Simulation summary

When orthorhombic Zn2AgNiSr (Cmcm) is calculated with HSE06 hybrid DFT, the atomic volume is 20 A^3/atom.
We ran SevenNet-0 (machine-learned potential) on CdZn4S4Se (I-4m2) and found that its atomic volume is 22 A^3/atom.
When orthorhombic AuRu2Sc3 (Cmmm) is calculated with r2SCAN meta-GGA, the atomic volume is 17 A^3/atom.
We ran PET-OMAD-S+D3(BJ) (machine-learned potential) on CsMgAgTe2 (I-4m2) and found that its atomic volume is 30 A^3/atom.
We ran r2SCAN+D3(BJ) on monoclinic CdVBr4 (C2/m) and found that its atomic volume is 27 A^3/atom.
We ran r2SCAN meta-GGA on V2Mn (I4/mmm) and found that its atomic volume is 12 A^3/atom.
When trigonal Bi2CoO6 (P-31m) is calculated with r2SCAN meta-GGA, the atomic volume is 13 A^3/atom.
When NbRu4Mo (P-6m2) is calculated with r2SCAN+rVV10, the atomic volume is 15 A^3/atom.